Simulation summary

the dissociation step *CH2C(C)CCHCHC(C)CCHO → *CCHCHC(C)CCHO + *CH2CC on the (0001) facet of Ru was studied in RPBE//rev-vdW-DF2, where its energy barrier for the surface reaction from the adsorbed initial state equals 0.58 eV.